Crystal, Space group, System, Theory, Remark, Result
gas-phase elimination of atomic fluorine from AlF₂Br⁺ yielding AlFBr⁺, -, -, ωB97M-V//ωB97X-D3(BJ), not checked against measurements, 0 K dissociation energy 3.33 eV
α-PbO2-type TiO2 with 2 Zn for Ti and 2 O vacancies in 8 formula units, -, "lowest arrangement found, stress-free", r2SCAN+rVV10, this method missed its lab check; the rutile cell is probably only metastable; the α-PbO2-type cell is probably only metastable; the α-PbO2-type cell is partly reconstructed; these methods wrongly put other TiO2 phases below rutile; the α-PbO2-type cell's phonons weren't tested, ΔE_tot w.r.t. the rutile-type phase -137.0 meV per formula unit
gaseous SbMe2⁻, -, "singlet, anion of: dimethylantimony", ωB97X-D3(BJ), -, centre-to-ligand Sb–C distance 2.197 Å; C–Sb–C angle 92 °
non-crystalline In-Ga oxide of metal composition In:Ga = 1:1, -, "O atom (bonded to 3 In and 1 Ga; 2.66 Å from the defect) at an O vacancy holding one H (charge +1; as H on metal; the missing O was bonded to 1 In and 3 Ga; nearest metals Ga at 1.8 Å, In at 2.0 Å, Ga at 2.5 Å, Ga at 2.7 Å and Ga at 3.0 Å)", r2SCAN, such values missed their lab check; a learned potential made the glass, ¹⁷O QCC (C_Q) 2.33 MHz; asymmetry ηQ of the quadrupole coupling tensor 0.62
Cd, P63/mmc, slip by 1/3[-12-10] on (10-10), r2SCAN, not checked against measurements, "unstable SFE with out-of-plane relaxation only 379 mJ/m²; fraction of the full slip at which the generalized stacking fault energy peaks, relaxed only along the normal 0.5; theoretical shear strength from the maximum slope of the γ-surface slip path, with relaxation only perpendicular to the slip plane 4.20 GPa"
the gas-phase ion-pair formation e⁻ + Y(SiH3)3 → Y(SiH3)2⁺ + SiH3⁻ + e⁻, -, -, CCSD(T)//ωB97X-D3(BJ), not checked against measurements; a ground state's spin is unsure, reaction threshold energy from thermochemistry at 0 K 7.39 eV
amorphous In-Ga-Zn-O (In:Ga:Zn = 1:3:2), -, "In atom (bonded to 4 O at 2.02 to 2.08 Å), sample 7, generated by quenching, no defect introduced", r2SCAN, "such values missed their lab check, which had only other elements; a learned potential made the glass", ¹¹⁵In NQCC (C_Q) 106 MHz; asymmetry ηQ of the quadrupole coupling tensor 0.62
"Si0.5Ge0.5(100)-(2×1), with one H on each dimer atom versus amorphous SiO2 with 4.1 OH per nm²", -, "initial uptake of HfCl4 after the inhibitor (dimethylamino)trimethylsilane (100 Pa; a full layer wherever it stays), precursor at 10 Pa", transition-state theory on rev-vdW-DF2//r2SCAN+rVV10 (no better than guessing on published processes), "this method missed its lab check on sticking probabilities; first steps on ideal surfaces, not a film's selectivity; one patch of a glass that a learned potential made; the limits are for a further step that takes 1 s or no time; the slab has a lower form; this approach missed its lab check on selectivity; uptake on SiO2 may be too high", lower-bound Δlog₁₀(uptake rate) at 150 °C (H-terminated SiGe minus SiO₂) 1.3; lower-bound Δlog₁₀(uptake rate) at 250 °C (H-terminated SiGe minus SiO₂) 1.4; upper bound on log10 of the uptake rate ratio of H-terminated SiGe to SiO₂ at 150 °C 3.8; upper bound on log10 of the uptake rate ratio of H-terminated SiGe to SiO₂ at 250 °C 3.2
OH-terminated a-MoO₃ (4.1 OH/nm²) as a model for molybdenum native oxide, -, "MoO2Cl2 adsorbed on a full inhibitor layer of aniline (bound by aniline + OH* → C6H6N* + H2O; 2.7 per nm²), 1.46 nm² surface unit cell, gas-phase pressure of 10 Pa", transition-state theory on r2SCAN+rVV10, not checked against measurements; one patch of a glass that a learned potential made; with estimated vibrations, "log10 θ_mol,eq (fractional, non-reactive) at 400 °C -7.9"
Ru, P63/mmc, "cleavage through a sheet of Ca on Ru sites in the (0001) plane, 3.95 Ca per nm² or 1 per 4 primitive cells of the plane, neutral cell, cut between atomic planes 2.13 Å apart", r2SCAN+rVV10 on r2SCAN geometries, not checked against measurements, "change in unrelaxed cleavage energy per Ca atom with respect to the pristine crystal -1.64 eV; σ_max of the rigid traction–separation curve (estimated at the r²SCAN peak position) 33.9 GPa; relative shift of the maximum traction from the pure-crystal value, estimated at the opening of maximum traction in r2SCAN -19.3 %"
wurtzite CoO(0001) with 5.7 bridging OH per nm² (a model of cobalt's native oxide), -, "acetylacetone (enol) adsorbed, 1.40 nm² cell", transition-state theory on rev-vdW-DF2//r2SCAN+rVV10, not checked against measurements; this method nearly closes the oxide's gap, log10 of the rate coefficient for molecular desorption in s⁻¹ at 150 °C 12.0
gas-phase reaction Co(EtCp)2 → Co + [CH3][CH2][C]1[CH][CH][CH][CH]1[CH]1[CH][CH][CH][C]1[CH2][CH3], -, -, transition-state theory on ωB97M-V//PBE0-D3(BJ) with Lindemann falloff, "this method missed its lab check on main-group rates; the saddle lies below the separated products; spin-contaminated; a ground state's spin is unsure; a bond opens before this saddle, over an unknown barrier; the products need a change of spin", "log₁₀ kub (s⁻¹), upper bound at T = 300 °C and p(N₂) = 100 Pa -16.7"
vacuum-separated ZrO₂ (010) slab containing 6 cation layers and constructed from the monoclinic structure (space group P21/c), -, clean film held at -3% biaxial lattice strain, one-shot HSE06 on r2SCAN+rVV10 orbitals and geometries, this method missed its lab check; the k-mesh can miss a band edge, ionisation energy I from bulk Ev (mean of top and bottom faces) 9.01 eV
surface reaction CH₃C(CH₂)N(ads) + O(ads) → CH₃C(CH)N(ads) + OH(ads) on Mo(321), -, -, harmonic transition-state theory on optB88-vdW//rev-vdW-DF2, the same calculation in rev-vdW-DF2 missed its lab check on barriers, "log10 of the forward rate constant in site⁻¹ s⁻¹ at 200 °C and unit coverages 2.4; log10 of the forward rate constant in site⁻¹ s⁻¹ at 300 °C and unit coverages 4.4; log10 of the forward rate constant in site⁻¹ s⁻¹ at 400 °C and unit coverages 5.9; 300 °C reverse rate constant per site at unit coverages, log10(k/s⁻¹) 5.2"
a-SiO₂ (4.1 OH/nm²), -, "reaction Mo(CO)6 → Mo(CO)5* + CO at a full inhibitor layer of HCOOH (bound by HCOOH + OH* → CHO2* + H2O; 4.1 per nm²), less one molecule per cell,, 1.45 nm² surface unit cell, gas-phase pressure of 10 Pa", transition-state theory on rev-vdW-DF2//r2SCAN+rVV10, not checked against measurements; one patch of a glass that a learned potential made; the slab has a lower form; with estimated vibrations, "log10 of the surface reaction rate constant relative to the adsorbed state, k in s⁻¹, T = 250 °C -3.7"
solid phase of HfI₄, -, "chain polymer in C2/c, Z(primitive) = 4", rev-vdW-DF2, this method missed its lab check on differences between like compounds; melting and decomposition are ignored; the crystal's vibrations may need more k-points; this functional's sublimation energies depend on the pseudopotentials, base-10 logarithm of the vapor pressure in Pa at 25 °C -5.5; base-10 logarithm of the vapor pressure in Pa at 150 °C 0.5; base-10 logarithm of the vapor pressure in Pa at 200 °C 2.0; base-10 logarithm of the vapor pressure in Pa at 250 °C 3.2; sublimation temperature at 1 Torr vapor pressure 476 K
an O dangling bond (backed by one Si) with added H near the interface of SiO2 on Si0.75Ge0.25(001) strained to Si, -, 5.4 Å into the amorphous SiO2 from interface 1, HISS, one site in one model; a lower structure may be missing; the same calculation in HSE06 missed its lab check, passivation energy ΔE_pass w.r.t. molecular H₂ at EF − E_VBM = Eg/2 in Si₀.₇₅Ge₀.₂₅ (< 0 if exothermic) -2.46 eV
diamond cubic Si, Fd-3m, "Ga on Si's site next to Ga on Si's site, charge -1, spin 1/2, about D3d symmetry, nucleus: Si with 4 Si at 2.35 to 2.36 Å, 3.75 Å from the atom with the most spin, mean of 6 alike", r2SCAN on HSE06 geometries, -, net unpaired spin inside the atomic Voronoi polyhedron 0.030 electrons
"La,W co-doped antipolar orthorhombic Pbca HfO₂ with 6.25% La and 3.12% W on the cation sites", -, "stress-free, Hf₂₉La₂WO₆₄ SQS supercell, one configuration", r2SCAN+rVV10, not checked against measurements, pseudocubic short-axis length 5.033 Å; intermediate pseudocubic lattice constant 5.085 Å; longest cell edge in the pseudocubic setting 5.244 Å
the gas-phase reaction MoF6 + Si(NH2)(OSiH3)3 → Mo(NHSi(OSiH3)3)F5 + HF, -, second reactant: a molecular model of an amino group on oxide; surface modeled: silicon oxynitride, ωB97X-D3(BJ), -, distance between the newly bonded Mo and N atoms in the first product 1.89 Å; Mayer bond order of the new Mo-N bond in the first product 1.31; partial atomic charge (Hirshfeld) on Mo in product 1 1.08 e; r(H–F) for the bond formed in the second product 0.93 Å; MBO(H–F) for the new bond in the second product 0.97
wurtzite Al₀.₈₃Sc₀.₁₇N doped with 16.7% La on the cation sites, -, "zero stress, one Al₃₂Sc₈La₈N₄₈ special quasirandom structure (SQS), single-domain", HSE06, the same calculation in r2SCAN+rVV10 missed its lab check, "d33 13.5 pm/V; d31 -5.7 pm/V; d15 -7.5 pm/V; piezoelectric strain coefficient d33,f of a laterally clamped film, along c 8.03 pm/V"
MgF2(110), -, "ligand transfer F* + Hacac → acac* + HF, which hands acac to a top Mg atom (originally bonded to 5 F), 1.58 nm² cell", HSE06-D3(BJ)//r2SCAN+rVV10, not checked against measurements, "energy of adsorption before the reaction step (negative if bound) -1.81 eV; ΔE_rxn (separated reactants → adsorbed products, before desorption) 0.09 eV; energy change of reaction at infinite separation of reactants and products, using the lowest-energy form of the surface found -0.45 eV"
pristine MgO(100), -, "C atom (bonded to H and 2 C; one of 5 alike) of intact adsorbed aniline, surface coverage 0.71 nm⁻²", r2SCAN ΔSCF on r2SCAN+rVV10 geometries, -, "C 1s binding energy (referenced to the vacuum level of the adsorbate-free surface, calibrated to one measured line) 289.61 eV"
Ir, Fm-3m, "free-standing 0.67 nm thick (111) film, 3 atomic layers, with 7.8 H atoms/nm² adsorbed in an ordered layer on the top face", PBEsol on rescaled r2SCAN geometries, -, density of states at the Fermi energy per conductor atom 0.969 states/(eV atom)
free pair of neutral beryllium and calcium atoms, -, "state: lowest found, energy reference: free atoms", scalar-relativistic Hartree-Fock, not checked against measurements, interaction potential at an internuclear distance of 0.07 Å 10279.5 eV; interaction potential at an internuclear distance of 0.1 Å 6101.1 eV; interaction potential at an internuclear distance of 0.125 Å 4307.7 eV; interaction potential at an internuclear distance of 0.15 Å 3205.4 eV; interaction potential at an internuclear distance of 0.2 Å 1954.7 eV; interaction potential at an internuclear distance of 0.25 Å 1272.8 eV
CO₂* → CO* + O* on the Si-terminated Mo₅Si₃(110) surface, -, -, harmonic transition-state theory on RPBE//rev-vdW-DF2, -, "300 °C reverse rate constant per site at unit coverages, log10(k/s⁻¹) -3.5; log10 of the reaction probability per incident gas molecule at 300 °C -8.0"
cyclo[CH2CH2CH2CH2CH] adsorbed on Mo/Si-terminated tetragonal MoSi2(110), -, -, r2SCAN+rVV10//rev-vdW-DF2, the same calculation in rev-vdW-DF2 missed its lab check, "E_f (vs. CH₄(g), H₂(g)) 3.90 eV"
aqueous oxidation of the Si-Si bond of Si(SiH3)F2-SiH3 (a cluster model of silicon) by peracetic acid with HF, -, "nonconcerted oxidation, 3 additional explicit H₂O, 1 M preformed etchant complex", LC-ωPBE-D3(BJ)/SMD//B3LYP-D4, this method missed its lab check; the change with temperature is unreliable, log10 of the Eyring rate constant per bond (s⁻¹) at 80 °C and 1 M preassociated etchant 0.7
free pair of neutral boron and rhenium atoms, -, "lowest electronic state found, positive when Re carries the partial positive charge", scalar-relativistic r2SCAN, -, electric dipole moment at an internuclear distance of 1.1 Å 1.63 D; electric dipole moment at an internuclear distance of 1.2 Å 2.25 D; electric dipole moment at an internuclear distance of 1.3 Å 2.61 D; electric dipole moment at an internuclear distance of 1.4 Å 2.81 D; electric dipole moment at an internuclear distance of 1.5 Å 2.90 D; electric dipole moment at an internuclear distance of 1.6 Å 2.91 D
gas-phase reaction CHCCHCHCCH → CHCCHCHCC + H, -, -, ωB97M(2)//PBE0-D3(BJ), not checked against measurements, 298 K enthalpy of reaction 542.9 kJ/mol
Co/Si-terminated CoSi(100): SiIOC(CH₃)(CHC(CH₃)(O))* -> acac* + SiI*, -, acac: acetylacetonate, harmonic transition-state theory on r2SCAN+rVV10//rev-vdW-DF2, "the same calculation in rev-vdW-DF2 missed its lab check on barriers; close to its periodic image, so may depend on the cell's size; the saddle has no imaginary mode on a rigid slab; the barrier may be too low, as DFT didn't follow the whole path; the slab's lower magnetic state isn't used", base-10 logarithm of the forward reaction rate constant in s⁻¹ at 200 °C 2.0; base-10 logarithm of the forward reaction rate constant in s⁻¹ at 300 °C 3.9; base-10 logarithm of the forward reaction rate constant in s⁻¹ at 400 °C 5.3
aqueous [Fe(C6H6O7)(H2O)4]⁺, -, "octahedral, sextet, ligand bound by 1 alcohol O and 1 carboxyl O, protonated at carboxyl O ×2; ligand, in any protonation state: citrate", B3LYP-D4/C-PCM with no outer waters, -, bond length from Fe to the ligand's alcohol O 1.857 Å; Fe–O coordination distance for the bound carboxyl group 2.009 Å; shortest Fe–Ow bond distance 2.095 Å; maximum Fe–O(water) bond length 2.128 Å